Calculated properties

Compound  Space group  Case  Theory  Remark  Result
Sc in place of one Zr atom 4.6 Å below the Si-terminated ZrSi2(021) surface  -  axes c < a < b  rev-vdW-DF2  this method missed its lab check on pure metals  Sc_Zr defect formation energy with chemical potentials from solid Sc and solid Zr 0.34 eV
monoclinic (P21/c) Hf0.5Zr0.5O2 with Si on 6.25% of the cation sites and Ce on 6.25% of the cation sites  -  stress-free, one quasi-random Hf14Zr14Si2Ce2O64 cell  r²SCAN+rVV10  not checked against measurements; the monoclinic phase is strongly distorted  shortest axis of the pseudocubic unit cell 5.132 Å; second-longest pseudocubic lattice parameter 5.132 Å; longest pseudocubic axis 5.374 Å
amorphous SiO2 surface with 1.4 free OH/nm²  -  etch step (*O)Si(OH)3 + H2O(g) → *OH + Si(OH)4(g) (H2O breaking the last Si-O back bond; once the site has reacted with 2 H2O), reacting Si initially has O nearest neighbors at 1.61, 1.63, 1.63 and 1.63 Å and loses its bond to the one at 1.63 Å, 1.45 nm² cell  transition-state theory on HSE06-D3(BJ)//r²SCAN+rVV10  r2SCAN+rVV10 missed its lab check on barriers; one patch of a glass that a learned potential made; one site of one small amorphous model; the reference surface relaxed to a lower form; the surface is metastable, as it has a lower form  decadic logarithm of the barrier-crossing frequency per vacant site in s⁻¹ from the gas at 1 Torr and 25 °C -14.5; decadic logarithm of the barrier-crossing frequency per vacant site in s⁻¹ from the gas at 1 Torr and 250 °C -7.7; decadic logarithm of the barrier-crossing frequency per vacant site in s⁻¹ from the gas at 1 Torr and 600 °C -3.9; log10(k/s⁻¹) for barrier crossing from the adsorbed state at 25 °C -14.3; log10(k/s⁻¹) for barrier crossing from the adsorbed state at 250 °C -3.1; log10(k/s⁻¹) for barrier crossing from the adsorbed state at 600 °C 2.8
unmodified ruthenium (0001)  -  ordered monolayer of the phosphonic acid C6H2F5O3P (R-PO(OH)2 → RPO3H* + ½ H2, R = pentafluorophenyl), Γ = 3.17 molecules nm⁻², 2/cell  rev-vdW-DF2  not checked against measurements  ΔE_rxn per molecule (vs uncoated surface + gas, negative if favourable) -2.50 eV; ΔE_rxn per unit area (vs uncoated surface + gas, negative if exothermic) -7.9 eV/nm²; bare-surface work function Φ_0 5.37 eV
Si0.5Ge0.5(100) with each dimer bearing OH at its Si end and H at its Ge end, on alternating sides from dimer to dimer along the row  -  band of the Si-O stretch of O bonded to Hf and Si (mixed with the Hf-O stretch of O bonded to Hf and Si; one mode per cell) at the reacting site after the step O-H* + HfCl4 → O-HfCl3* + HCl, slab model with a cell area of 1.2 nm²  GGA-PBEsol  one random arrangement of the alloy; the product may have lower forms  harmonic vibrational frequency 941 cm⁻¹
Co(0001) (clean surface)  -  O atom (bonded to 3 Co of the surface; one of 2 alike) of the adsorbed product of the step O2 → O* + O* (O2 dissociates at its O-O bond), adsorbate coverage of 1.19 per nm²  r²SCAN+rVV10  the product may have lower forms  distance from O to the nearest surface Co atom 1.83 Å; longest adsorbate–surface O–Co bond 1.92 Å; vertical offset Δz from the highest non-H atom of the pre-adsorption surface 1.2 Å
a-GeO2  -  reaction Ge-O + HCl → Ge-Cl + H-O of one molecule with one Ge-O bond, representative scissile bond of 1.74 Å, attacked Ge center 4-fold coordinated by O, departing O 2-fold by Ge with a bond angle of 126°  r²SCAN+rVV10  this method missed its lab check on reaction energies; a learned potential made the glass; the attacked bond doesn't fully break  reaction free energy (25 °C, 1 bar of each gas) 1.13 eV; reaction free energy (400 °C, 1 bar of each gas) 1.70 eV; reaction free energy (900 °C, 1 bar of each gas) 2.44 eV
bare Mo(110)  -  band of the antisymmetric Mo-O stretch of O bonded to C and three Mo (mixed with the skeletal bend at Mo bonded to 10 Mo and O; one mode per cell) at the reacting site before the step OMe* + H* → MeOH (earlier: MeOH dissociates at a bond to H), 1.1 nm² cell  r²SCAN+rVV10  such values missed their lab check in r2SCAN+rVV10  harmonic vibrational frequency 339 cm⁻¹; harmonic wavenumber ν̃ of the deuterated analogue (D instead of H) 326 cm⁻¹
ordered Hf0.5Zr0.5O2  Pc  Si_{Hf}–O_{i}, polar orthorhombic phase, Hf and Zr in alternate (001) planes, charge +1, spin 1/2, about C1 symmetry, nucleus: O with 1 O at 1.31 Å, 1 Hf at 2.28 Å and 1 Zr at 2.31 Å, 1.31 Å from the atom with the most spin  r²SCAN on HSE06 geometries  this charge is never the stable one; in a test radical the isotropic part was over 25% off the all-electron value  Fermi contact hyperfine coupling a_iso of ¹⁷O -39.2 MHz; axial component of the ¹⁷O hyperfine tensor, (A∥ − A_iso)/2 -54.3 MHz
SnO2  P42/mnm  rutile-type structure, in shear on (001) along [010], other stresses relaxed  r²SCAN  not checked against measurements  engineering shear strain at peak shear stress 35 %
non-crystalline In-Ga oxide of metal composition In:Ga = 3:1  -  O atom (bonded to 3 In; 2.65 Å from the defect) at interstitial H (charge -1; as a hydroxyl; nearest metals In at 2.3 Å, In at 2.4 Å, In at 2.7 Å, In at 2.9 Å and In at 2.9 Å)  r²SCAN  not checked against measurements; a learned potential made the glass; metals trap two of the electrons, and in HSE06 such forms are almost never as stable as charge +1; without the cell's charged background, about 0.2 eV higher per unit of positive charge; with the core hole its sign may differ  initial-state O 1s core-level binding energy shift relative to the O average in the defect-free film -0.11 eV; initial-state O 1s core-level binding energy shift relative to the same atom in the defect-free structure 0.06 eV
hydroxylated α-phase Al2O3(0001) bearing 15.3 μ-OH per nm²  -  one impact of a neutral 50 eV Ar atom, incident along the surface normal, on a trajectory passing 1.44 Å from the H atom 0.8 Å above the top and 0.95 Å from the O atom at the top, substrate at 0 K  r²SCAN  not checked against measurements; a longer run might end differently; one trajectory, not a mean  net impact-induced energy change after slab relaxation, counting departed species at rest and taking the unimpacted slab plus free projectile as zero 4.09 eV
(111)-oriented Si slab with each top Si atom singly terminated by Cl  -  recoil ejection of Cl from the surface, velocity given to the outermost Cl atom at 50° from the outward normal, random unshadowed azimuth, 1 Cl-Si bond to the surface, 1.15 nm² cell, T = 0 K  r²SCAN molecular dynamics  not checked against measurements  est. post-escape outward K.E. of Cl (recoil energy 6.139 eV) 0.08 eV; est. post-escape outward K.E. of Cl (recoil energy 9.229 eV) 1.89 eV
hexagonal Ti  P63/mmc  migration of the P interstitial  RPBE on rescaled r²SCAN geometries  not checked against measurements; reaching this path from the most stable site may cost more  classical energy barrier to three-dimensional migration (no ZPE) 1.09 eV; 3D diffusion barrier with r2SCAN zero-point correction 1.06 eV
neutral Al–N bond hydrolysis in Al(OH)2(H2O)–NH2 (AlN cluster model) in water  -  hydrolysis pathway, in pure water, 3 extra water molecules treated explicitly  ωB97M-V/SMD//B3LYP-D4  this method missed its lab check; the metal has fewer neighbors than in many solids, so may react far more easily than its film; the metal may hold too few waters; ωB97M-V's barriers on metals are below measured ones  gas-phase electronic energy component of the Gibbs free energy of activation at 25 °C -74.2 kJ mol⁻¹; ΔΔG‡_solv (continuum model, 25 °C) 64.7 kJ mol⁻¹; zero-point energy contribution to the Gibbs free energy of activation at 25 °C 2.1 kJ mol⁻¹; thermal enthalpy part of the Gibbs energy barrier at 25 °C -0.3 kJ mol⁻¹; entropic contribution (−TΔS‡) to the Gibbs free energy of activation at 25 °C 42.1 kJ mol⁻¹
gaseous ZrF(NMe2)  -  name: (dimethylamido)fluorozirconium  G0W0@ωB97X-D3(BJ)//ωB97X-D3(BJ)  not checked against measurements; a ground state's spin is unsure  BE of occupied level 7 (levels counted from the highest, degeneracies grouped) 14.2 eV; BE of occupied level 8 (levels counted from the highest, degeneracies grouped) 14.3 eV; BE of occupied level 9 (levels counted from the highest, degeneracies grouped) 15.5 eV; BE of occupied level 10 (levels counted from the highest, degeneracies grouped) 15.8 eV; BE of occupied level 11 (levels counted from the highest, degeneracies grouped) 16.1 eV; BE of occupied level 12 (levels counted from the highest, degeneracies grouped) 20.2 eV
non-crystalline In-Ga oxide of metal composition In:Ga = 1:1  -  O atom (bonded to 2 In and 1 Ga; 4.00 Å from the defect) at interstitial H (charge -1; as a hydroxyl; nearest metals In at 2.5 Å, In at 2.5 Å, In at 2.6 Å, In at 2.8 Å and Ga at 3.0 Å)  r²SCAN  not checked against measurements; a learned potential made the glass; metals trap two of the electrons, and in HSE06 such forms are almost never as stable as charge +1; includes a lasting rearrangement of the glass; without the cell's charged background, about 0.2 eV higher per unit of positive charge; with the core hole its sign may differ  initial-state O 1s core-level binding energy shift relative to the O average in the defect-free film -0.18 eV; initial-state O 1s core-level binding energy shift relative to the same atom in the defect-free structure 0.02 eV
vacuum-separated HfO2 (-101) slab containing 8 cation layers and constructed from the monoclinic structure (space group P21/c)  -  35 Å² surface cell, 3 HCl added to each of the top and bottom faces  LDA on r²SCAN+rVV10 geometries  not checked against measurements  surface energy σ (mean of both faces, relative to the crystal and free HCl at 0 K) -0.39 J m⁻²; energy with respect to the bulk monoclinic (P21/c) phase and isolated HCl at 0 K -104.4 meV per cation
stibnite Sb2S3  -  W_{i}  G0W0@r²SCAN + r²SCAN+rVV10 relaxation energies  a lower state may be missing; spin-orbit coupling matters here, and is left out; less sure for a partly filled d or f shell; an unsure finite-size correction; not converged with the cell's size; not checked against measurements  (6+/5+) transition level above the valence band 0.85 eV
InP(110) (clean surface)  -  reaction In(CH3)3(g) → In(CH3)2* + CH3* (dissociative adsorption; In(CH3)2 goes to the P atom and CH3 to the In atom) at two top atoms that face each other across a trough (bare In and bare P), computational cell spanning 1.47 nm^2  rev-vdW-DF2//r²SCAN+rVV10  r2SCAN+rVV10 missed its lab check on barriers; a barrierless path may exist; a higher saddle may lie on the way; a lower path may exist; the saddle covers only a later part of the step; the saddle may be that of another motion  forward barrier relative to the initial state of the path 0.12 eV; transition-state energy relative to the separated reactants -1.14 eV
β-ZrF4 (-111) facet  -  ligand transfer F* + Al(CH3)3 → CH3* + AlF(CH3)2, which hands CH3 to a top Zr atom (originally bonded to 6 F), in-plane supercell area: 1.80 nm2  transition-state theory on HSE06-D3(BJ)//r²SCAN+rVV10  r2SCAN+rVV10 missed its lab check on barriers; a higher saddle may lie on the way; a lower path may exist; the products lie above the transition state  common logarithm of the reaction frequency per free site in s⁻¹ at 150 °C, gas supplied at 1 Torr 4.8; common logarithm of the reaction frequency per free site in s⁻¹ at 250 °C, gas supplied at 1 Torr 3.8; common logarithm of the reaction frequency per free site in s⁻¹ at 350 °C, gas supplied at 1 Torr 3.2; log10(k/s⁻¹) from the adsorbed state at 150 °C 8.4; log10(k/s⁻¹) from the adsorbed state at 250 °C 9.2; log10(k/s⁻¹) from the adsorbed state at 350 °C 9.7
cubic ordered Mg0.75Cd0.25Te  P-43m  Sb_{Cd}, alloy with an ordered atomic arrangement  r²SCAN+rVV10 with HSE06 band edges  spin-orbit coupling matters here, and is left out; a charge may not be stable; the host's gap may be too narrow  (2+/+) double donor level above the valence band 0.22 eV; (2+/+) double donor level below the conduction band 2.53 eV
α-Ga2O3 (R-3c) with Si at 3.12% of the Ga positions and a dopant density of 1.3 × 10²¹ /cm³  -  periodically doped with neutral impurities, r2SCAN cell parameters from before doping  r²SCAN  not checked against measurements  spin-orbit-induced change in the band-filling energy E_F − E_c of the undoped host at equivalent rigid-band electron doping 0.000 eV
F-43m ZnSe containing 6.9×10²⁰ cm⁻³ of Br_Se defects (3.12% of Se sites)  -  neutral dopants on a regular lattice, r2SCAN cell of the dopant-free crystal, SOC off  r²SCAN  not checked against measurements; the sampled k-points may miss some valleys  electron Fermi energy referenced to the conduction band edge 1.148 eV
reaction of In(CH3)(NH2)2 with NH3 to form In(NH2)3 and CH4 in the gas phase  -  -  transition-state theory with Eckart tunneling on ωB97M-V//ωB97X-D3(BJ)  this method missed its lab check on rates  log10(k_∞/cm³ molecule⁻¹ s⁻¹) at 100 °C -27.7; log10(k_∞/cm³ molecule⁻¹ s⁻¹) at 200 °C -24.9; log10(k_∞/cm³ molecule⁻¹ s⁻¹) at 300 °C -23.0; log10(k_∞/cm³ molecule⁻¹ s⁻¹) at 400 °C -21.5
first intermediate in the aqueous cleavage of the Si-Si bond of SiF3-SiH2CH3 (a cluster model of carbon-doped silicon) by HF2⁻  -  3 further explicit waters, etchant at 1 mol/L, associative path; at this point: adduct  B3LYP-D4/C-PCM  -  r(Si–Si_leaving) 2.346 Å
bare NiSi(010), in the setting Pnma, whose b is the shortest axis  -  F atom (bonded to Ta, and to Ni of the surface) of intact adsorbed TaF5, coverage 0.89 per nm²  r²SCAN ΔSCF on r²SCAN+rVV10 geometries  its lab check passed, but had no case like this; the thin slab distorts; the surface is metastable, as it has a lower form; partly dissociated, with a bond stretched by over 18%; at best metastable, as a reacted form is lower  F 1s binding energy (referenced to the Fermi level, calibrated to one measured line) 685.02 eV
Ge  -  C_{Ge}–S_{Ge}, at the measured lattice, charge 0, atom: Ge with 1 C at 1.94 Å and 3 Ge at 2.46 to 2.51 Å, 1.9 Å from the defect  HSE06 ΔSCF on r²SCAN geometries  such values missed their lab check; one k-point can split like atoms by about 0.3 eV  Ge 2p binding energy shift with respect to the pristine bulk 0.00 eV
zinc-blende ZnS  F-43m  Co_{Zn}  HSE  less sure for a partly filled d or f shell; the host's gap may be too narrow; this method missed its lab check  (0/-) acceptor level above the valence band 3.03 eV; (0/-) acceptor level below the conduction band 0.34 eV
amorphous InGaZnO4 cooled from the melt at 3 K/ps  -  O atom (neighbours Zn at 1.94 Å (which has 4 O), Zn at 2.03 Å (4 O), Zn at 2.11 Å (4 O), In at 2.13 Å (6 O); 3.46 Å from the defect) at an O vacancy (charge +2; the missing O was bonded to 2 In and 2 Zn; nearest metals Zn at 2.1 Å, In at 2.2 Å, In at 2.3 Å, Zn at 2.5 Å and Ga at 2.7 Å)  LAK ΔSCF on r²SCAN geometries  not checked against measurements; a learned potential made the glass; includes a lasting rearrangement of the glass; without the cell's charged background, about 0.2 eV higher per unit of positive charge  ΔBE(O 1s) relative to the O mean in the defect-free film -0.26 eV
the gas-phase ligand exchange SiHCl3 + BBr3 → SiBrCl3 + BHBr2  -  -  ωB97X-D3(BJ)  -  reacting Si-H bond length in reactant 1 1.47 Å; Si–H Mayer bond order in the first reactant (reacting bond) 0.94; Hirshfeld stockholder charge of the first reactant's silicon atom 0.35 e; internuclear distance of the reacting B–Br bond in the second reactant 1.89 Å; MBO of the reacting B–Br bond in reactant 2 1.38; q_Hirshfeld(B) in reactant 2 0.09 e
amorphous phase of In-Ga-Zn-O with 2:1:2 cation stoichiometry  -  O atom (bonded to 1 In, 1 Ga and 2 Zn at 1.90 to 2.12 Å), quenched, defect-free, sample ID 6  r²SCAN  such values missed their lab check; a learned potential made the glass  nuclear quadrupole coupling constant C_Q of ¹⁷O 2.16 MHz; electric field gradient asymmetry parameter 0.13